Q: What does DFT (r2SCAN) give for Li2N2U(10-11) [P-3m1, #164] (10.5 Å film) (remark: doubtful: it includes the strain energy of another functional's geometry)?
A: The surface energy is 0.7 J/m².

Q: What does DFT (PBEsol) give for the (001) surface of Ti2NbSn [Cmcm] (9.4 Å film)?
A: The surface energy is 1.9 J/m².

Task: estimate the r2SCAN+SOC result for As2CuPtSr(100) [P4/nmm, #129] (6.5 Å film) (remark: doubtful: it includes the strain energy of another functional's geometry).
Answer: surface energy 0.9 J/m²

Task: estimate the DFT (PBEsol) result for ordered AlAs0.6Sb0.4(11-20) [R3m, #160] (8.3 Å film).
Answer: surface energy 0.7 J/m²

Task: estimate the DFT (r2SCAN) result for the (010) surface of Sc2Te3 [P21/m] (10.1 Å film).
Answer: surface energy 0.6 J/m²

Task: estimate the hybrid DFT (HSE06) result for ordered Mg0.5Cd0.5Se0.75Te0.25(11-20) [R3m, #160] (10.8 Å film).
Answer: surface energy 0.3 J/m²

Task: estimate the DFT-LDA result for InMgPt(100) [I4mm, #107] (5.2 Å film) (remark: doubtful: it includes the strain energy of another functional's geometry).
Answer: surface energy 1.4 J/m²

Q: What does hybrid DFT (HSE06) give for AgBr2I(100) [C2/m, #12] (7.4 Å film)?
A: The surface energy is 0.0 J/m².